Computed values

crystal	space group	case	theory	remark	result
dimerized silicon (100)-(2×1) with one Si–H bond per dimer atom	-	reaction Si-H* + Zr(NEtMe)4 → Si-NEtMe* + ZrH(NEtMe)3 (ligand's swap with surface hydrogen), computational cell spanning 1.18 nm^2	r2SCAN+rVV10	crowded by its periodic images; the saddle covers only part of the step	zero-point correction to the barrier height measured from the adsorbed reactants -0.01 eV; ZPE contribution to the barrier height measured from the separated reactants -0.01 eV
isolated neutral Lu–Lu atom pair	-	lowest electronic state found, head-on collision, vs. center-of-mass energy	scalar-relativistic LDA	not checked against measurements	turning-point distance for a collision energy of 1 eV 2.083 Å; turning-point distance for a collision energy of 3 eV 1.923 Å; turning-point distance for a collision energy of 10 eV 1.689 Å; turning-point distance for a collision energy of 30 eV 1.448 Å; turning-point distance for a collision energy of 100 eV 1.186 Å; turning-point distance for a collision energy of 300 eV 0.964 Å
In-Ga-Zn oxide (amorphous, 5:1:6 metal atomic ratio)	-	O atom (bonded to 2 In and 1 Zn; 3.93 Å from the defect) at an O vacancy holding two H (charge 0; as two H on metals; the missing O was bonded to 4 Zn; nearest metals Zn at 1.9 Å, Zn at 1.9 Å, Zn at 1.9 Å, Zn at 2.2 Å and Ga at 3.5 Å)	r²SCAN	such values missed their lab check; a learned potential made the glass	NQCC C_Q for ¹⁷O 4.09 MHz; asymmetry parameter of the nuclear quadrupole interaction 0.20
(101)-oriented alpha-cristobalite SiO2 with a silanol number of 4.9 OH/nm2 (all single silanols)	-	reaction O-SiH3* + iPrOH → O-SiH2(OiPr)* + H2 (co-reactant's ligand exchange; following O-H* + SiH3(NiPr2) → O-SiH3* + HNiPr2; the grafted Si is bonded to one O of the surface), computational cell spanning 1.63 nm^2	transition-state theory on HSE06-D3(BJ)//r2SCAN+rVV10	r2SCAN+rVV10 missed its lab check on barriers; a higher saddle may lie on the way	decadic logarithm of the rate of passage over the barrier (s⁻¹ per empty site) starting from gas at 1 Torr and 100 °C -7.0; decadic logarithm of the rate of passage over the barrier (s⁻¹ per empty site) starting from gas at 1 Torr and 200 °C -5.7; decadic logarithm of the rate of passage over the barrier (s⁻¹ per empty site) starting from gas at 1 Torr and 300 °C -4.8; decadic logarithm of the rate of passage over the barrier (s⁻¹ per empty site) starting from gas at 1 Torr and 400 °C -4.2; log10 surface reaction rate constant (s⁻¹, from the adsorbed state, 100 °C) -5.9; log10 surface reaction rate constant (s⁻¹, from the adsorbed state, 200 °C) -2.3
the reaction Al(acac)(CH3)* → Al(CH3)* + acac* on Pt(111)	-	acac: acetylacetonate	harmonic transition-state theory on rev-vdW-DF2	this method missed its lab check on barriers; DFT didn't follow the whole path	log10 k_fwd (s⁻¹) at 200 °C -1.6; log10 k_fwd (s⁻¹) at 300 °C 1.1; log10 k_fwd (s⁻¹) at 400 °C 2.9; log10 of the reverse rate constant in s⁻¹ at 300 °C, per site at unit coverages 11.5
monoclinic Al7BN8	Cm, monoclinic	B-site K, ordered alloy	DD-RSH-CAM	not converged with the cell's size	free-to-bound emission linewidth at 300 K (electron capture in charge state -1) 0.69 eV
otherwise H-terminated Ge(001)-(2×1)	-	reaction SiHCl3(g) → SiHCl2* + Cl* (dissociative adsorption; SiHCl2 goes to the Ge atom and Cl to the Sn atom) at the two atoms of one dimer (bare Ge and bare Sn), 2.56 nm² simulation cell	r2SCAN+rVV10	this method missed its lab check on barriers	activation barrier relative to the adsorbed state 0.56 eV; transition-state energy relative to the separated reactants 0.13 eV; reverse activation energy 1.62 eV; maximum uphill energy along the reaction pathway, from any state to any later one 0.56 eV
an O vacancy holding one H in amorphous Sn-Zn oxide (Sn:Zn = 2:1)	-	mean over sites	HSE06 (relaxed in HSE06)	a learned potential made the glass; not checked against measurements; in r2SCAN it would probably ionise first at some sites	easiest single-hop barrier for conversion of metal-bound hydrogen to hydroxyl, charge state +1 1.08 eV
amorphous In-Ga-Zn oxide (In:Ga:Zn = 2:3:1)	-	In atom (bonded to 5 O; 3.98 Å from the defect) at an O vacancy holding two H (charge +2; as one H on metal and a hydroxyl; the missing O was bonded to 1 In and 2 Ga; nearest metals Ga at 1.8 Å, In at 2.2 Å, Ga at 2.5 Å, Ga at 3.4 Å and Ga at 3.8 Å)	LAK on r2SCAN geometries	such values missed their lab check, which had only other elements; a learned potential made the glass	QCC C_Q for In-115 209 MHz
wurtzite aluminium nitride	-	defect pair of Al-site Ti and Al-site Y, charge -1, spin 1, about Cs symmetry, nucleus: Al with 4 N at 1.83 to 1.91 Å, 3.17 Å from the atom with the most spin, mean of 2 alike	HSE	-	²⁷Al quadrupolar coupling constant -3.94 MHz; nuclear quadrupole coupling asymmetry η 0.47; Voronoi spin population of the atom 0.010 electrons; s contribution to the site's PAW-sphere spin magnetisation 0.001 electrons; integrated p spin density inside the atomic PAW sphere 0.002 electrons; d-orbital spin population in the atom's PAW sphere 0.001 electrons
zinc-blende ZnS(110), with one H2S for each top Zn, a third of them split into SH and H	-	F atom (in F5W; bonded to W; F-W 1.88 Å) of the adsorbed product of the step S-H* + WF6 → S-WF5* + HF, coverage 0.82 per nm²	r2SCAN ΔSCF on r2SCAN+rVV10 geometries	not checked against measurements; the surface is metastable, as it has a lower form; the product may have lower forms	initial-state term of ΔEB(F 1s) relative to F attached to W in WF6 gas -2.29 eV
elementary step MoN(PF3)* → Mo(PF3)* + N* over Mo/N-terminated β-Mo2N(001)	-	-	harmonic transition-state theory on optB88-vdW//rev-vdW-DF2	the same calculation in rev-vdW-DF2 missed its lab check on barriers; a ligand is bound by another atom than usual	log10 k_fwd (s⁻¹) at 200 °C 3.7; log10 k_fwd (s⁻¹) at 300 °C 5.3; log10 k_fwd (s⁻¹) at 400 °C 6.4
cubic aluminium antimonide (AlSb)	F-43m, cubic	Sb-site Br	HSE	-	closest bromine–aluminum distance, charge state +2 2.73 Å; Br displacement from the ideal lattice site, charge state +2 0.21 Å; closest bromine–aluminum distance, charge state 0 2.53 Å; Br displacement from the ideal lattice site, charge state 0 1.01 Å
non-crystalline In-Ga oxide of metal composition In:Ga = 1:2	-	O atom (bonded to 3 Ga; 3.17 Å from the defect) at interstitial H (charge +1; as a hydroxyl; nearest metals Ga at 2.5 Å, Ga at 2.6 Å, Ga at 2.8 Å, Ga at 2.9 Å and In at 3.1 Å)	r²SCAN	such values missed their lab check; a learned potential made the glass; includes a lasting rearrangement of the glass	NQCC C_Q for ¹⁷O 5.94 MHz; asymmetry parameter of the nuclear quadrupole interaction 0.50
theta-aluminum(III) oxide	-	Al-site Mg, charge +1, spin 1, on the Al site with 6 O at a mean 1.93 Å, about Cs symmetry, nucleus: Al with 6 O at 1.87 to 1.97 Å, 1.97 Å from the atom with the most spin, mean of 2 alike	PBEsol on HSE06 geometries	the isotropic part lacks core polarization	isotropic ²⁷Al HFCC -5.71 MHz; ²⁷Al anisotropic hyperfine constant b (A∥ = a + 2b) 0.29 MHz
bare germanium (001) wafer surface, 2×1 reconstructed	-	reaction InCl3(g) → InCl2* + Cl* (dissociative adsorption; the two halves go to neighbouring atoms of two dimers in one row) at whichever two nearby dimer atoms give the lowest path (bare Ge and bare Ge), 2.56 nm² simulation cell	r2SCAN+rVV10	not checked against measurements; a state with two lone dangling bonds may have a lower, spin-polarized form; other bonds change too	reaction energy from separated reactants to product -2.70 eV